Calculated properties

At the r²SCAN+rVV10 level, SrRa₂Cl₆ (Immm) shows a hole mass (along b) of 1.4 m_e, a hole mass (along a) of 3.1 m_e and a hole mass (along c) of 3.5 m_e. At the r2SCAN level, Zn₂AgPd₈ (C2/m) shows a states at the Fermi level of 0.61 per eV per atom. According to r2SCAN, Ti2NiGa2 (P4/mbm) has a unscreened plasma energy of free electrons of 2.14 eV, a least unscreened plasma energy over polarisations of 1.86 eV, a lowest plasmon of 16.82 eV, a sunlight absorbed by an opaque piece of 44 %, a daylight through a 10 nm film of 20 % and a width of hyperbolic range of 0.00 eV. According to r2SCAN, Bi₂Ti₄P (I4/mcm) has a unscreened plasma energy of free electrons of 2.31 eV, a least unscreened plasma energy over polarisations of 1.96 eV, a lowest plasmon of 17.95 eV, a sunlight absorbed by an opaque piece of 47 %, a daylight through a 10 nm film of 26 % and a width of hyperbolic range of 0.00 eV. At the r2SCAN level, CuMg₂Ge₂ (C2/m) shows a resistivity times mean free path along worst axis of 25.5 ×10⁻¹⁶ Ω m². According to r2SCAN, MgAl2 (Fd-3m) has a nearest neighbours (Al–Al) of 2.69 Å and a nearest neighbours (Mg–Al) of 3.16 Å. According to r2SCAN, Sm3Ni6Ga2 (Im-3m) has a reflectance (450 nm) of 51 %, a reflectance (550 nm) of 68 %, a reflectance (633 nm) of 70 % and a reflectance (650 nm) of 71 %. According to r2SCAN, Pt2SnGe2 (C2/m) has a permittivity at 633 nm (ε1) of 0.77 and a permittivity at 633 nm (ε2) of 22. According to r2SCAN, Rh₃ScY₂ (Cmmm) has a colour CIELAB (L*) of 72, a colour CIELAB (a*) of 3, a colour CIELAB (b*) of 18 and a colour CIELAB (C*) of 18. At the r²SCAN+rVV10 level, C12H13F3N2O5 (P1) shows a formation energy of -0.56 eV/atom. According to HSE06, Cr₃Tl₂LiF₁₂ (C2) has a calculated least direct gap of 4.96 eV and a calculated band gap with spin-orbit coupling of 4.94 eV. At the r2SCAN level, AlTaTi₂ (Cmcm) shows a resistivity times mean free path along worst axis of 22.9 ×10⁻¹⁶ Ω m². According to r2SCAN, Zn₄CrV (F4̄3m) has a plasma frequency of 2.54 eV, a rms Fermi velocity of 2.74 ×10⁵ m/s, a resistivity times mean free path of 24.6 ×10⁻¹⁶ Ω m² and a spin polarisation of current of 4 %. At the r²SCAN shifted to the HSE06 gap level, Ag₂ErTbSe₄ (Cmm2) shows a refractive index at long wavelengths of 2.75, an electronic permittivity of 7.57, a refractive index at 589 nm of 3.07, a birefringence at long wavelengths of 0.076, a birefringence at 589 nm of 0.038 and an onset of direct absorption at 1 per μm of 2.33 eV. According to r²SCAN+rVV10, pentahydrite (MgSO₄·5H₂O) has a bulk modulus of 28 GPa. According to r²SCAN+rVV10, HgSr₂P₂ (Cmc2₁) has a distance to the next valence band of 0.16 eV. At the HSE06 level, InAgPdHf (F4̄3m) shows a calculated band gap of 0.00 eV. According to r2SCAN, IrRu₄Ni (Amm2) has an electrons per atom (filled shells, Ni 3d) of 8.7, a band centre from the Fermi level (filled shells, Ni 3d) of -2.14 eV, an electrons per atom (filled shells, Ru 4d) of 7.2, a band centre from the Fermi level (filled shells, Ru 4d) of -3.39 eV, an electrons per atom (filled shells, Ir 5d) of 7.8 and a band centre from the Fermi level (filled shells, Ir 5d) of -4.07 eV. At the r²SCAN+rVV10 level, Cu6NbVTe8 (P-42m) shows a volume of 25.3 Å³/atom. According to r²SCAN+rVV10, La₅BaSe₈ (I4̄) has a mean Bader charge (Ba) of 1.36 e, a mean Bader charge (La) of 1.78 e and a mean Bader charge (Se) of -1.28 e. According to r²SCAN+U, K2CoSi3O8 (P1) has an electron mass (at 11° from [11−1]) of 0.48 m_e, an electron mass (at 20° from the normal to the bc plane) of 0.49 m_e and an electron mass (at 19° from [011]) of 0.50 m_e. According to r2SCAN, CuMnYGe₂ (I4̄m2) has a mean interband ε2 from 800 to 2500 nm of 24. According to r2SCAN, Ir₃Ru₃Cr₂ (Pm) has a resistivity times mean free path along worst axis of 8.92 ×10⁻¹⁶ Ω m² and a spin polarisation of current of 21 %. According to r2SCAN, La2PdPtSn4 (Pm) has an electrons per atom (filled shells, La 5d) of 2.1, a band centre from the Fermi level (filled shells, La 5d) of -2.29 eV, an electrons per atom (filled shells, La 4f) of 0.2, a band centre from the Fermi level (filled shells, La 4f) of -1.53 eV, an electrons per atom (filled shells, Pd 4d) of 9.3 and a band centre from the Fermi level (filled shells, Pd 4d) of -3.60 eV.